Compound; System; Theory; Remark; ¹⁷O isotropic hfcc [MHz]; Oxygen-17 principal hyperfine parameter A of smallest magnitude [MHz]; Principal value of A(¹⁷O) with the second-largest magnitude [MHz]; ¹⁷O hyperfine coupling A_zz (largest-magnitude principal value) [MHz]
low-density a-InGaZnO4 model with ρ = 5.53 g·cm⁻³; "O atom (neighbours Ga at 1.85 Å (which has 3 O), Ga at 1.86 Å (5 O), Zn at 2.00 Å (4 O); 2.99 Å from the defect) at an O vacancy (charge +1; the missing O was bonded to 1 In and 2 Ga; nearest metals Ga at 1.7 Å, In at 2.2 Å, Ga at 2.5 Å, Zn at 3.0 Å and Ga at 3.5 Å)"; DFT-r2SCAN; "not checked against measurements; a learned potential made the glass; it may ionize in a larger cell; this form is never the stable one in HSE06"; -49.4; -38.5; -38.8; -71.0